Calculated properties

r²SCAN gives RbHgBeF6 (space group C2) an electron effective mass m_n* (density of states) of 14 mₑ, an effective density of states for electrons at room temperature of 1.3e+21 cm⁻³, a ΔE to next CB (same spin) of 4.25 eV, an effective mass of a hole (m*_h) of 24 mₑ, a hole DOS mass m_dh of 12 mₑ and a valence band effective density of states N_v at room temperature of 9.8e+20 cm⁻³.